{"formula": "SnCdSeO6", "sg": "P312", "xc": "DFT (r2SCAN)", "remark": "without LO-TO splitting", "highest optical phonon frequency at Γ [1/cm]": 676}
{"formula": "lithium thallium aluminum chloride (LiTl2AlCl6)", "sg": "Fm-3m", "xc": "SevenNet-0 (machine-learned potential)", "remark": "without LO-TO splitting", "highest optical phonon frequency at Γ [1/cm]": 320}
{"formula": "In5P2As2Sb", "sg": "Cm", "case": "-0.8% uniaxial deformation along [100]", "xc": "DFT (r2SCAN)", "remark": "without LO-TO splitting", "highest optical phonon frequency at Γ [1/cm]": 314}
{"formula": "ZnPt2In intermetallic", "sg": "Pmm2", "case": "+1% biaxial strain parallel to (010), zero out-of-plane strain", "xc": "hybrid DFT (HSE06)", "remark": "without LO-TO splitting", "highest optical phonon frequency at Γ [1/cm]": 183}
{"formula": "Fe2PtPd", "sg": "P4/mmm", "case": "+1.6% biaxial strain in the (001) plane", "xc": "DFT (PBEsol)", "remark": "without LO-TO splitting", "highest optical phonon frequency at Γ [1/cm]": 245}
{"formula": "CaMn2Sn2 intermetallic", "sg": "I4/mmm", "case": "at the lattice parameters of BaMn2Sn2", "xc": "PET-OMat-S (machine-learned potential)", "remark": "without LO-TO splitting", "highest optical phonon frequency at Γ [1/cm]": 174}
{"formula": "BeMg3O4", "sg": "I-42m", "xc": "MACE-MPA-0 (machine-learned potential)", "remark": "without LO-TO splitting", "highest optical phonon frequency at Γ [1/cm]": 611}
{"formula": "magnesium mercury zinc sulfide (Mg2Hg2ZnS5)", "sg": "R3m", "case": "(11-20) plane strained biaxially by -1.5%", "xc": "DFT (PBEsol)", "remark": "without LO-TO splitting", "highest optical phonon frequency at Γ [1/cm]": 391}
{"formula": "Cd3ZnS3Se", "sg": "P3m1", "xc": "DFT (r2SCAN)", "remark": "without LO-TO splitting", "highest optical phonon frequency at Γ [1/cm]": 322}
{"formula": "tungsten niobium carbide (W3NbC4)", "sg": "P-6m2", "xc": "DFT (PBEsol)", "remark": "without LO-TO splitting", "highest optical phonon frequency at Γ [1/cm]": 748}
{"formula": "TaW4Ru intermetallic", "sg": "Cmm2", "xc": "MACE-MPA-0 (machine-learned potential)", "remark": "without LO-TO splitting", "highest optical phonon frequency at Γ [1/cm]": 188}
{"formula": "HfAu4", "sg": "I4/m", "xc": "MACE-MPA-0 (machine-learned potential)", "remark": "without LO-TO splitting", "highest optical phonon frequency at Γ [1/cm]": 132}
{"formula": "Pb3MgS3Se", "sg": "R3m", "xc": "DFT (r2SCAN)", "remark": "without LO-TO splitting", "highest optical phonon frequency at Γ [1/cm]": 274}
{"formula": "B5N4As", "sg": "Imm2", "xc": "GFN1-xTB (tight binding)", "remark": "without LO-TO splitting", "highest optical phonon frequency at Γ [1/cm]": 1067}
{"formula": "HfZrRu2Bi2 intermetallic", "sg": "P-4m2", "xc": "PET-OMAD-S (machine-learned potential)", "remark": "without LO-TO splitting", "highest optical phonon frequency at Γ [1/cm]": 185}
{"formula": "rubidium tellurite (Rb2TeO3)", "sg": "P321", "case": "(0001) plane strained biaxially by +0.75%", "xc": "HISS", "remark": "without LO-TO splitting", "highest optical phonon frequency at Γ [1/cm]": 824}
{"formula": "Li3Ga intermetallic", "sg": "Fm-3m", "case": "(110) plane strained biaxially by -1.2%", "xc": "HSEsol", "remark": "without LO-TO splitting", "highest optical phonon frequency at Γ [1/cm]": 408}
{"formula": "CaO2", "sg": "Cmcm", "xc": "DFT (PBEsol)", "remark": "without LO-TO splitting", "highest optical phonon frequency at Γ [1/cm]": 899}
{"formula": "AlZnAsS", "sg": "R3m", "case": "(10-10) plane strained biaxially by +3%", "xc": "DFT (PBEsol)", "remark": "without LO-TO splitting", "highest optical phonon frequency at Γ [1/cm]": 378}
{"formula": "W5Mo4", "sg": "I4/mmm", "case": "-3% biaxial strain in the (100) plane", "xc": "DFT (r2SCAN)", "remark": "without LO-TO splitting", "highest optical phonon frequency at Γ [1/cm]": 275}
{"formula": "francium rubidium titanium chloride (FrRbTiCl6)", "sg": "F-43m", "xc": "hybrid DFT (HSE06)", "remark": "without LO-TO splitting", "highest optical phonon frequency at Γ [1/cm]": 328}
{"formula": "AlB2-type chromium diboride", "sg": "P6/mmm", "case": "sheared by +2.25% between the [1-100] and [11-20] axes", "xc": "hybrid DFT (HSE06)", "remark": "without LO-TO splitting", "highest optical phonon frequency at Γ [1/cm]": 948}
{"formula": "cadmium zinc sulfide (CdZnS2)", "sg": "Pmc21", "xc": "DFT (PBEsol)", "remark": "without LO-TO splitting", "highest optical phonon frequency at Γ [1/cm]": 324}
{"formula": "VRuNi2", "sg": "P4/mmm", "xc": "DFT (r2SCAN)", "remark": "without LO-TO splitting", "highest optical phonon frequency at Γ [1/cm]": 275}